First-principles data

When Cd1 Hf1 Mg2 (P4/mmm, #123) is calculated with vdW-DF, the DOS near E_F (about ±0.2 eV) is 0.780 states/eV per atom and the mean Fermi velocity ⟨v_F⟩ is 4.078 10⁵ m/s.
We ran HISS on Ag4 Cu4 Rh1 (I4/mmm, #139) and found that its calculated E_g is 0.0 eV.
When Cl5 N2 P1 (P1, #1) is calculated with PBEsol0, the calculated E_g (direct) is 5.195 eV.
We ran HSE06 hybrid DFT on NbSnS2Se2 (P-3m1) and found that its DOS near E_F (about ±0.2 eV) is 0.275 states/eV per atom.
When Ge3 Mg2 S6 Zn1 (P2/m, #10) (under an applied pressure of 3 GPa) is calculated with r2SCAN+rVV10, the DOS near E_F (about ±0.4 eV) is 0.043 states/eV per atom.
When N1 Zn1 Zr2 (Cmcm, #63) is calculated with MACE-MPA-0 (machine-learned potential), the formation enthalpy is -1.0 eV atom⁻¹.
We ran MACE-MPA-0 (machine-learned potential) on Au5 Ga3 (P4/mmm, #123) and found that its volume is 18 Å^3/atom.
When Ba4NiAgO8 (Cmmm) is calculated with r2SCAN meta-GGA, the DOS near E_F (about ±0.4 eV) is 0.615 states/eV per atom, the spin polarization ratio near the Fermi energy is -27.45 % and the maximum spin magnetic moment on a single atom is 0.265 Bohr magnetons.